DFT results

Calculations on AuSn₂In (I-4m2) (same cell size and shape as AuAg₂In) with PET-OMat-S (machine-learned potential) yield a lowest zone-center optical phonon frequency (negative if imaginary) of 86.82 cm-1.
Calculations on ScAu₅ (P-62m) with r²SCAN (remark: doubtful: the average over energy may be far from the value at the Fermi level itself, and can even change the other way) yield a near-Fermi-level density of states (DOS, window half-width ≈ 0.2 eV) of 0.489 states/eV per atom.
With r²SCAN, we obtain for In₃AlAs₃Sb (Pmm2) (remark: without LO-TO splitting) a maximum zone-center phonon frequency (no LO-TO splitting) of 336 cm-1.
With GGA-PBEsol, we obtain for PbHfO3 (R3c) a unit-cell parameter a of 5.796 Å, a unit cell dimension c of 14.28 Å, a density of 10.40 g cm⁻³ and a mean NN distance of 2.139 Å.
With HSE, we obtain for CsAlTe₂ (C2/c) a mh* (harmonic average over directions) of 0.969 mₑ.
Calculations on Mg₂AgInS₄ (Cm) with PET-OMAD-S (machine-learned potential) (remark: without LO-TO splitting) yield a maximum zone-center phonon frequency (no LO-TO splitting) of 377 cm-1.
With r²SCAN, we obtain for ZrPtSn (F-43m) a lowest zone-center optical phonon frequency (negative if imaginary) of 165.3 cm-1, a directionally averaged lattice thermal conductivity κL at room temperature of 16.49 W/(m K) and an isotopically pure lattice thermal conductivity κ_pure at room temperature, averaged over x, y and z of 17.39 W/(m K).
With PBEsol+SOC, we obtain for ScMnAsO (P4/nmm) (biaxial ε∥ = +1%, (001) plane) a near-Fermi-level density of states (DOS, window half-width ≈ 0.2 eV) of 0.524 states/eV per atom, a maximum site-projected spin moment of 1.998 μB and a largest single-atom μ_orb (magnitude) of 0.032 μB.
Calculations on TaNbGe (Fmmm) with GGA-PBEsol (remark: without LO-TO splitting) yield a maximum zone-center phonon frequency (no LO-TO splitting) of 306 cm-1.
Calculations on Zr₂Bi (I4/mmm) with HSE yield a lowest zone-center optical phonon frequency (negative if imaginary) of 51.79 cm-1.
Calculations on Mg₅HgO₆ (P-6m2) with PBE0-1/3 yield a 589 nm extinction coefficient of 0.000, an index of refraction at 193 nm of 1.753 and a 193 nm extinction coefficient of 0.196.
Calculations on RbNa₂YCl₆ (R3) with TASK (remark: doubtful) yield a CBM effective mass of 6.59 mₑ.